Calculated properties

When the reaction S-H* + ZnEt2 → S-ZnEt* + C2H6 (first ligand exchange) on zinc-blende ZnS(110) with 1 ML of H2S (one per surface Zn), one third dissociated to SH + H (in-plane supercell area 1.22 nm²) is calculated with RPBE//r2SCAN+rVV10 (remark: r2SCAN+rVV10 missed its lab check on barriers; the reference surface relaxed to a lower form), the activation barrier (from the adsorbed state) is 0.31 eV, the transition-state energy (relative to the separated reactants) is 0.72 eV, the reverse barrier (from the adsorbed products) is 1.98 eV and the overall barrier (largest rise from any state to a later one, desorption included) is 0.72 eV.
We ran PBE0-D3(BJ) on r2SCAN+rVV10 geometries on the reaction Ga-O + NH3 → Ga-NH2 + H-O of one molecule with one Ga-O bond in amorphous-phase InGaZnO4 (at a 1.84 Å scissile bond chosen as representative, where the attacked gallium has 4 O ligands and the leaving oxygen binds 2 Ga and 1 Zn at 118° and 122° to the bond) (remark: barely checked against measurements; a learned potential made the glass; other bonds change too; probably about 0.2 eV too low, to judge by coupled cluster on molecules; the search is unsure in glasses with a metal; includes the molecule's move from another atom, where it may react more easily; the attacked bond doesn't fully break) and found that its activation barrier (from the molecule's lowest state beside the bond) is 1.94 eV.
We ran RPBE//r2SCAN+rVV10 on the ligand transfer F* + CCl4 → Cl* + CFCl3, which hands Cl to a top Hf atom (originally bonded to 5 F and 3 O) on fluorinated monoclinic HfO2(-111), with 18.3 F per nm² (1.31 nm² cell) (remark: r2SCAN+rVV10 missed its lab check on barriers; a lower path may exist; the starting site has a lower form; the surface is metastable, as it has a lower form) and found that its activation barrier (from the adsorbed state) is 1.73 eV, its transition-state energy (relative to the separated reactants) is 1.99 eV and its reverse barrier (from the adsorbed products) is 0.19 eV.
When the ligand transfer F* + GaCl3 → Cl* + GaFCl2, which hands Cl to a top In atom (originally bonded to 3 O and 3 F) on fluorinated (111) surface of cubic bixbyite In2O3, 3.4 F atoms/nm² (1.78 nm² slab cell) is calculated with ωB97M-V//r2SCAN+rVV10 (remark: r2SCAN+rVV10 missed its lab check on barriers; a higher saddle may lie on the way; the reagent may bind far more strongly at the surface's O), the activation barrier (from the adsorbed state) is 1.28 eV.
We ran r2SCAN+rVV10 on the etch step (*Si)3Si(OH) + H2O(g) → (*Si)2Si(OH)2 + *SiH (H2O breaking the Si-Si back bond) on Si(111):OH (one OH bound to each first-layer Si) (A_cell = 1.15 nm²) (remark: this method missed its lab check on barriers) and found that its activation barrier (from the adsorbed state) is 1.89 eV, its transition-state energy (relative to the separated reactants) is 1.05 eV and its reverse barrier is 1.56 eV.
When the etch step CF3I(g) → CF2 (on 1 Ga) + F (on 1 Ga) + I (on 1 P) (CF3I breaking its C-I bond) on clean (110) surface of GaP (1.25 nm² slab cell) is calculated with RPBE//r2SCAN+rVV10 (remark: not checked against measurements), the activation barrier (from the adsorbed state) is 1.45 eV, the transition-state energy (relative to the separated reactants) is 1.49 eV, the reverse barrier is 1.03 eV and the overall barrier (largest rise from any state to a later one) is 1.49 eV.
When the reaction CH3* + H* → CH4(g) (recombinative desorption) at an adatom and the nearest rest atom (Ge-CH3 and Ge-H) on otherwise clean germanium(111)-2×2 with adatoms (in-plane supercell area 1.66 nm²) is calculated with rev-vdW-DF2//r2SCAN+rVV10 (remark: r2SCAN+rVV10 missed its lab check on barriers), the activation barrier is 1.99 eV and the reverse barrier (from the adsorbed products) is 2.15 eV.
We ran ωB97M-V//r2SCAN+rVV10 on the ligand transfer F* + SiCl3(CH3) → Cl* + SiFCl2(CH3), which hands Cl to a top Si atom (originally bonded to 3 O and 1 F) on amorphous SiO2 with 4.1 F/nm² (1.45 nm² slab cell) (remark: r2SCAN+rVV10 missed its lab check on barriers; one patch of a glass that a learned potential made; the surface is metastable, as it has a lower form) and found that its activation barrier (from the adsorbed state) is 1.98 eV, its transition-state energy (relative to the separated reactants) is 1.44 eV, its reverse barrier (from the adsorbed products) is 1.74 eV and its overall barrier (largest rise from any state to a later one, desorption included) is 1.98 eV.
When the reaction B(C2H5)3(g) → B(C2H5)2* + C2H5* (dissociative adsorption; B(C2H5)2 goes to the Ga adatom and C2H5 to the Ga rest atom) at an adatom and the nearest rest atom (bare Ga and bare Ga) on bare GaN(0001)-2×2 surface with Ga adatoms (in-plane supercell area 1.05 nm²) is calculated with rev-vdW-DF2//r2SCAN+rVV10 (remark: r2SCAN+rVV10 missed its lab check on barriers), the activation barrier (from the adsorbed state) is 0.72 eV, the transition-state energy (relative to the separated reactants) is 0.09 eV, the reverse barrier is 0.40 eV and the overall barrier (largest rise from any state to a later one) is 0.72 eV.
We ran r2SCAN+rVV10 on the reaction O-TiF3* + H2O → O-TiF2(OH)* + HF (co-reactant's ligand exchange; following O-H* + TiF4 → O-TiF3* + HF; the grafted Ti is bonded to one O and one OH of the surface) on hydroxylated anatase TiO2(001) (4.7 terminal OH nm⁻²) (in-plane supercell area 1.28 nm²) (remark: this method missed its lab check on barriers) and found that its activation barrier (from the adsorbed state) is 0.81 eV, its transition-state energy (relative to the separated reactants) is 0.05 eV, its reverse barrier (from the adsorbed products) is 0.03 eV and its overall barrier (largest rise from any state to a later one, desorption included) is 1.23 eV.
We ran r2SCAN+rVV10 on the reaction H2O(g) + C2H5* → OH* + C2H6(g) (exchange with a surface group; the molecule's H atom bonds to the surface group's C atom, and the rest of the molecule stays on the surface) at a surface Al atom on otherwise H-covered AlN(0001) (H on three top atoms in four, a neighbouring Al bears H, 1.00 nm² cell) (remark: not checked against measurements; the surface rearranged as it relaxed) and found that its activation barrier (from the adsorbed state) is 1.04 eV, its transition-state energy (relative to the separated reactants) is -1.14 eV and its reverse barrier (from the adsorbed products) is 1.23 eV.
When the etch step (*GeH)(*Si)2Si(OH) + H2O(g) → (*GeH)(*Si)Si(OH)2 + *SiH (H2O breaking the Si-Si back bond) on Si0.5Ge0.5(100) surface whose Si–Ge dimers bear OH on the Si end and H on the Ge end, on alternate sides of the row (Si site with starting neighbours O 1.66 Å, Si 2.35 Å, Si 2.37 Å, Ge 2.47 Å, cell area 1.22 nm²) is calculated with HSE06-D3(BJ)//r2SCAN+rVV10 (remark: r2SCAN+rVV10 missed its lab check on barriers; one random arrangement of the alloy), the activation barrier (from the adsorbed state) is 1.66 eV, the transition-state energy (relative to the separated reactants) is 1.04 eV and the reverse barrier is 1.46 eV.
We ran r2SCAN+rVV10 on the ligand transfer Cl* + Hacac → acac* + HCl, which hands acac to a top Zn atom (originally bonded to 4 Cl) on (100) crystal face of the δ form of ZnCl2 (1.82 nm² slab cell) (remark: this method missed its lab check on barriers; a lower path may exist) and found that its activation barrier (from the adsorbed state) is 1.46 eV, its transition-state energy (relative to the separated reactants) is 0.70 eV and its reverse barrier (from the adsorbed products) is 0.27 eV.
We ran RPBE//r2SCAN+rVV10 on the reaction PH2C(CH3)3(g) → PHC(CH3)3* + H* (dissociative adsorption; PHC(CH3)3 goes to the In atom and H to the P atom) at two top atoms that face each other across a trough (bare In and bare P) on adsorbate-free InP(110) (A_cell = 1.47 nm²) (remark: r2SCAN+rVV10 missed its lab check on barriers) and found that its activation barrier (from the adsorbed state) is 0.64 eV, its transition-state energy (relative to the separated reactants) is 0.36 eV and its reverse barrier is 0.15 eV.
When the etch step (*N)3Si(NH2) + HF(g) + H2O(g) → (*N)3SiF + H2O(g) + NH3(g) (HF replacing NH2, with H2O as the proton's relay) on β-Si3N4(10-10) with 4.5 NH2 and 4.5 NH per nm² (1.32 nm² cell) is calculated with HSE06-D3(BJ)//r2SCAN+rVV10 with a ωB97M-V cluster correction (remark: r2SCAN+rVV10 missed its lab check on barriers; a proton is already shared or passed in the adsorbed state), the activation barrier (from the adsorbed state) is 0.82 eV.
We ran r2SCAN+rVV10 on the reaction W(CO)5* → W(CO)4* + CO* (further dissociation; following W(CO)6 → W(CO)5* + CO*; the grafted W is bonded to three Al of the surface) on adsorbate-free Al(111) (in-plane supercell area 1.10 nm²) (remark: not checked against measurements) and found that its activation barrier is 0.57 eV and its reverse barrier is 0.05 eV.
We ran HSE06-D3(BJ)//r2SCAN+rVV10 on the reaction H2(g) → H* + H* (dissociative adsorption) at the two atoms of one dimer (bare As and bare As) on bare AlAs (001) slab with a c(4×4)β surface reconstruction (at the center dimer of a dimer block, 1.28 nm² supercell) (remark: r2SCAN+rVV10 missed its lab check on barriers) and found that its activation barrier (from the adsorbed state) is 2.16 eV and its transition-state energy (relative to the separated reactants) is 2.10 eV.
We ran ωB97M-V//r2SCAN+rVV10 on the reaction In(CH3)3(g) + H* → In(CH3)2* + CH4(g) (exchange with a surface group; the molecule's C atom bonds to the surface group's H atom, and the rest of the molecule stays on the surface) at a surface N atom on H-passivated InN(000-1) (0.75 ML H coverage, 1.30 nm² surface cell) (remark: not checked against measurements) and found that its activation barrier (from the adsorbed state) is 1.75 eV, its transition-state energy (relative to the separated reactants) is -0.19 eV and its reverse barrier (from the adsorbed products) is 0.69 eV.
We ran RPBE//r2SCAN+rVV10 on the reaction H* + H* → H2(g) (recombinative desorption) at two top atoms that face each other across a trough (Al-H and Sb-H) on otherwise unpassivated AlSb(110) surface (in-plane supercell area 1.61 nm²) (remark: r2SCAN+rVV10 missed its lab check on barriers) and found that its activation barrier is 0.56 eV and its reverse barrier (from the adsorbed products) is 1.02 eV.
We ran rev-vdW-DF2//r2SCAN+rVV10 on the reaction OH* + MeOH → OMe* + H2O (surface group's replacement) on hydroxylated (0001) surface of wurtzite-type ZnO, bearing 5.6 bridging OH groups per square nanometre (in-plane supercell area 1.08 nm²) (remark: not checked against measurements; a barrierless path may exist; the polar slab has an unscreened field; the product isn't quite the equation's; the saddle may be that of another motion) and found that its activation barrier (from the adsorbed state) is 0.03 eV, its transition-state energy (relative to the separated reactants) is -0.86 eV, its reverse barrier (from the adsorbed products) is 0.31 eV and its overall barrier (largest rise from any state to a later one, desorption included) is 1.24 eV.
We ran HSE06-D3(BJ)//r2SCAN+rVV10 on the etch step *InCl2 + Cl2(g) → *InCl2-Cl + Cl (on 1 As and 1 In), where Cl is shared with In (Cl2 splitting its Cl-Cl bond; once the site has reacted with 2 Cl2) on bare In0.5Ga0.5As(110) (1.46 nm² cell) (remark: not checked against measurements; a barrierless path may exist; a lower path may exist; a surface atom is also pulled from its site; the alloy is an ordered stand-in; the saddle may be that of another motion) and found that its activation barrier (from an intermediate) is 0.43 eV, its transition-state energy (relative to the separated reactants) is -0.38 eV and its overall barrier (largest rise from any state to a later one) is 0.43 eV.
We ran r2SCAN+rVV10 on the reaction Si-H + NH3 → Si-NH2 + H2 of one molecule with one Si-H bond in hydrogenated amorphous silicon, with 10% H (modelled as H12Si108) (at the bond with the lowest transition state found) (remark: barely checked against measurements; a learned potential made the glass; probably about 0.2 eV too low, to judge by coupled cluster on molecules) and found that its activation barrier (from the molecule's lowest state beside the bond) is 0.81 eV.
We ran RPBE//r2SCAN+rVV10 on the reaction CH3* + H* → CH4(g) (recombinative desorption) at two neighbouring top atoms (Ge-CH3 and Sn-H) on otherwise H-terminated Ge(111) (in-plane supercell area 1.25 nm²) (remark: r2SCAN+rVV10 missed its lab check on barriers) and found that its activation barrier is 2.06 eV and its reverse barrier (from the adsorbed products) is 1.85 eV.
When the reaction Si-O + HF → Si-F + H-O of one molecule with one Si-O bond in amorphous Y2Si2O7 (at the bond with the lowest transition state found) is calculated with PBE0-D3(BJ) on r2SCAN+rVV10 geometries (remark: barely checked against measurements; a learned potential made the glass; probably about 0.2 eV too low, to judge by coupled cluster on molecules; the search is unsure in glasses with a metal; the molecule may have easier ways to react; the attacked bond doesn't fully break; includes the molecule's move from another atom, where it may react more easily), the activation barrier (from the molecule's lowest state beside the bond) is 0.22 eV.